Computed values

MnPt3Al (C2/c)
functional: r²SCAN
magnitude of the Mn spin magnetic moment with spin-orbit coupling: 3.88 μ_B